Calculations on AlAs2B [C2/m] with rVV10 yield a mean distance between the As site and its first-shell neighbors of 2.138 Å.

Calculations on Cu3Ni2 [C2/m] (-4.5% biaxial strain in the (001) plane, other dimensions held) with r2SCAN yield an E_strain of 69.96 meV atom⁻¹ and a mean in-plane stress σ∥ (positive = tensile) of -25.00 GPa.

Calculations on NiRu [R-3m] (+3% biaxial strain in the (0001) plane, other dimensions held) with r2SCAN yield an average DOS within approximately ±0.2 eV of the Fermi level of 1.300 states/eV per atom, an average Fermi velocity of 3.856 10⁵ m/s, an E_strain of 42.00 meV atom⁻¹ and a mean in-plane stress σ∥ (positive = tensile) of 17.27 GPa.

With PET-MAD-S 1.6 (machine-learned potential), we obtain for W2SO9 [P4/mmm] an average volume per atom of 12.4 Å³ per atom.